Calculated properties

## orthorhombic As2Ga2PSb (Imm2, #44)
HSE06 results
calculated band gap: 0.00 eV

## VPd7 (Fm-3m)
r2SCAN results
calculated band gap: 0.00 eV

## V3GaO8 (Cm), no spin
r2SCAN results
calculated band gap: 0.00 eV

## C3H3BrN2S3 (P21/m)
HSE06+D3 results
calculated band gap: 2.50 eV

## monoclinic ReS4V (Cm, #8), pressure: 4 GPa
HSEsol results
calculated band gap: 0.00 eV

## beta-cobalt monoaluminide
PBEsol+DMFT results
calculated band gap: 0.00 eV
experiment: band gap 0 eV (metallic, no gap)

## tetragonal BrIK2 (P4/mmm, #123)
HSE06 results
calculated band gap: 5.08 eV

## monoclinic AuI3Zn (C2/m, #12), using the InZnI3 cell parameters
vdW-DF results
remark: doubtful: a control may not isolate what it is meant to, or may not be quite as described
calculated band gap: 2.41 eV